InGaS2 [R3m], two-dimensional crystal, thickness of 3 layers by LDA (remark: doubtful) -> CBM depth below vacuum 5.44 eV
IrTe2 [C2/m], (010) surface, 6.0 Å film by MACE-MPA-0 (machine-learned potential) -> surface energy σ 0.83 J/m^2
CoFe [Cmmm], (100) surface, 8.5 Å film by r²SCAN -> E_vac − E_F 3.78 eV
(001) monoclinic ZrO2 surface [P21/c], 8.0 Å thick by PBE -> surface energy σ 1.13 J/m^2; vs experiment: ZrO2 (monoclinic, P21/c): mean surface energy 2.9 J/m² (surface enthalpy, hydrated surface, averaged over facets, calorimetry on nanoparticles)
ScBS2O [Cc] by PBE -> aggregate shear-wave velocity V_S 3.812 km s⁻¹, Debye temperature Θ_D from the average sound velocity 512.0 K
Zr2Ge2PCl [P4mm], neutral Cl-on-P antisite, 24-atom cell, from the pure elements by PET-MAD-S 1.6 (machine-learned potential) -> defect formation energy -0.85 eV
(110) CoAl7 surface [P2/m], 4.8 Å thick by PBEsol -> E_vac − E_F 4.14 eV
(010) cotunnite-type BaI2 surface, 5.4 Å thick by HSE06@PBE -> theoretical band gap 5.19 eV
BiSbSTe2 [R3m], two-dimensional crystal, thickness of 3 layers by r2SCAN+D4 (remark: doubtful: the gap is so narrow that the bands may be crossed or inverted) -> theoretical direct band gap 0.084 eV
WMoSe4 [P-6m2], neutral Se vacancy (next to 3 Mo), 24-atom cell by rev-vdW-DF2 -> mean outward displacement of first-shell atoms from the defect site -0.045 Å, maximum host-atom displacement Δr_max 0.054 Å
MgCdZn2O4 [Cm] by PBEsol -> B_0 125 GPa
(11-20) Pb5S3Te2 surface [R-3m], 8.6 Å thick by LDA -> CBM depth below vacuum 3.92 eV
(11-20) Ga2AsSb surface [P3m1], 10.6 Å thick by PBEsol -> valence band maximum below the vacuum level 4.85 eV
TiGeO4 [P21/c], (001) surface, 7.4 Å film by TPSS -> CBM depth below vacuum 4.57 eV
Sb4SSe3Te2 [Cm], two-dimensional crystal, 1 ML by r2SCAN+D3(BJ) (remark: doubtful) -> valence band maximum below the vacuum level 5.76 eV
YIn2AlN4 [Cm] by PBEsol0 -> theoretical band gap 3.14 eV
ScAgGe [P31m], neutral Sc interstitial, 27-atom cell, from the pure elements by r²SCAN (remark: doubtful: a label or description may not fit the structure that was computed) -> defect formation energy 3.11 eV
bcc Fe [Im-3m] by r²SCAN -> B_0 170 GPa; vs experiment: bulk modulus 165 GPa
Sc4Fe3CoRh4 [P2/m] by LDA (remark: doubtful: it includes the strain energy of another functional's geometry) -> enthalpy of formation -0.51 eV atom⁻¹
Be3B2O6 [P42/mnm] by MACE-MPA-0 (machine-learned potential) -> B_0 194 GPa
(001) γ-LiAlO2 surface, 4.7 Å thick by revTPSS -> valence band maximum below the vacuum level 6.07 eV
CoCuAs4 [P-1], (110) surface, 11.6 Å film by PBE -> surface energy σ 0.40 J/m^2
Al3Ni [Pm-3m], (111) surface, 11.1 Å film by PBEsol (remark: doubtful: it includes the strain energy of another functional's geometry) -> surface energy σ 0.79 J/m^2
Sc2In3AlN6 [Pm], neutral Sc vacancy (site 1 of 2), 24-atom cell, from the pure elements by r²SCAN -> defect formation energy 8.93 eV
Ge4STe3 [Cm] by PBE -> B_0 31 GPa
InAuNiSn [P3m1] by PBE -> lattice parameter a 4.204 Å, cell parameter along the c axis 5.292 Å, density 10.03 g/cm³, mean nearest-neighbor separation 2.656 Å, min. internuclear distance 2.639 Å
RuAl2 [I4/mmm], Au atom occupying a Ru lattice site (Au_Ru), 1 in every 9 substituted by r2SCAN+rVV10 (remark: doubtful: the moment doesn't fit the electron count, so bands are partly filled on this k-mesh) -> M_tot per cell 0.787 μB, largest local spin magnetic moment μ_spin 0.170 μB
SiGe5N8 [Cc], neutral Ge vacancy (V_Ge) (site 3 of 5), periodic cell with 28 atoms by HSEsol -> theoretical largest gap near E_F 1.748 eV, theoretical E_LUMO − E_HOMO 1.079 eV, M_tot per cell 4 μB, largest local spin magnetic moment μ_spin 0.674 μB
Mg2GeSiN4 [Pc], S atom occupying a N lattice site (S_N) (site 1 of 4), with 12.5% sulfur by rSCAN -> theoretical largest gap near E_F 2.644 eV, theoretical E_LUMO − E_HOMO 0.000 eV
Nb2Co2NiPtSi4 [C222] by PBE (remark: doubtful: it includes the strain energy of another functional's geometry) -> enthalpy of formation -0.49 eV atom⁻¹
Rb2ClBr [P4/mmm] by PBE -> cell volume per atom 40.5 A^3/atom
SnGeS2 [P21/m] by HSE06@PBE -> theoretical direct band gap 1.525 eV